Simulation summary

With r²SCAN, we obtain for the (100) surface of CoCu2 (C2/m) (12.2 Å film) a work function of 4.89 eV.
With rev-vdW-DF2, we obtain for a sheet of HfSSe (P2/m) (2 layers) a mean electron mass of 0.33 electron masses.
With PBE, we obtain for WPtNi(010) (Imm2, orthorhombic) (9.4 Å film) (remark: doubtful: it includes the strain energy of another functional's geometry) a surface energy of 2.96 J/m².
With r²SCAN, we obtain for Ta$_3$Ge$_5$Si(001) (C2, monoclinic) (6.8 Å film) (remark: doubtful: it includes the strain energy of another functional's geometry) a surface energy of 1.88 J/m².
With r²SCAN, we obtain for Sc$_2$AlN$_3$(10$\bar{1}$0) (P$\bar{3}$m1, trigonal) (10.8 Å film) an electron affinity of 2.86 eV.
Calculations on B replacing N (BN) (site 2 of 2) in TaNbN (P31m, trigonal) (1 in 9) with r²SCAN yield a density of states within about 0.4 eV of the Fermi level of 0.339 states/eV per atom.
Calculations on a (110) thin film of Ta (about 14 Å thick) with PBEsol yield a density of states within about 0.2 eV of the Fermi level of 1.278 states/eV per atom.
Calculations on hcp Al(11$\bar{2}$0) (P6$_3$/mmc, hexagonal) (15.8 Å film) with PBE yield a surface energy of 0.97 J/m². Experimentally, Al (fcc, Fm-3m) has a mean surface energy of 1.1 J/m².